DFT results

[r²SCAN] Zn3Mn2Zr [P4/mmm], under biaxial strain of -1% in the (001) plane: strain normal to the (001) plane = 1.373 %
[HSE06] NaNbWO6 [P-421m], -0.5% biaxial strain in the (001) plane: strain normal to the (001) plane = 0.457 %
[r²SCAN] ordered LaAs0.8Sb0.2 [I4/mmm], under biaxial strain of +0.75% in the (001) plane: strain normal to the (001) plane = -0.229 %
[r²SCAN] B11 AuTi, under biaxial strain of -2% in the (001) plane: strain normal to the (001) plane = 2.800 %
[r²SCAN] SrCaPt4Sb4 [P4mm], +4.5% biaxial strain in the (001) plane: strain normal to the (001) plane = -5.616 %
[r²SCAN] Sr2Pd4As3 [I-4m2], -1% biaxial strain in the (001) plane: strain normal to the (001) plane = 1.013 %
[PBEsol] Al2MnV [P4/mmm], under biaxial strain of +1.5% in the (001) plane: strain normal to the (001) plane = -2.638 %
[r²SCAN] Sr4Au3Sb [I4/mmm], -2% biaxial strain in the (001) plane: strain normal to the (001) plane = 1.553 %
[r²SCAN] Ni2CaAs2 [P4/nmm], under biaxial strain of -3% in the (001) plane: strain normal to the (001) plane = 3.104 %
[r²SCAN] Cu5NiPt4 [P4/mmm], under biaxial strain of -1% in the (001) plane: strain normal to the (001) plane = 1.771 %
[r²SCAN] InRh2Mn [P4/mmm], under biaxial strain of -2% in the (001) plane: strain normal to the (001) plane = 2.208 %
[r²SCAN] NiLa2O4 [I4/mmm], under biaxial strain of -1% in the (001) plane: strain normal to the (001) plane = 0.811 %
[HSE06] IrCaNaH6 [P4/nmm], under biaxial strain of +1.6% in the (001) plane: strain normal to the (001) plane = -0.738 %
[r²SCAN] Ga4CuNi5 [P4/mmm], under biaxial strain of -1.6% in the (001) plane: strain normal to the (001) plane = 2.692 %
[r²SCAN] Mn3CrMo4 [P4/mmm], under biaxial strain of +1% in the (001) plane (remark: doubtful): strain normal to the (001) plane = -1.158 %
[r²SCAN] Co2ZrGe3 [I4/mmm], under biaxial strain of -2% in the (001) plane: strain normal to the (001) plane = 1.610 %
[PBEsol] CuTbAs2 [P4/nmm], under biaxial strain of +1.5% in the (001) plane: strain normal to the (001) plane = -1.474 %
[PBEsol] Pt2CoSc3 [P4/mmm], under biaxial strain of -0.75% in the (001) plane: strain normal to the (001) plane = 0.984 %
[r²SCAN] ordered Ge0.5Si0.5O2 [P-42_1m], under biaxial strain of -0.8% in the (001) plane: strain normal to the (001) plane = 0.458 %
[r²SCAN] FeSc2Mg [P4/mmm], under biaxial strain of +2% in the (001) plane: strain normal to the (001) plane = -2.097 %
[PBEsol] Pu3Al [P4mm], +3.6% biaxial strain in the (001) plane: strain normal to the (001) plane = -6.152 %
[PBEsol] Fe2SrSe4 [I4/m], under biaxial strain of +2.4% in the (001) plane: strain normal to the (001) plane = -0.879 %
[r²SCAN] Pd6SbTe2 [I4mm], under biaxial strain of +0.5% in the (001) plane: strain normal to the (001) plane = -0.607 %
[r²SCAN] ZrPt6Ag [P4/mmm], +2.4% biaxial strain in the (001) plane: strain normal to the (001) plane = -2.998 %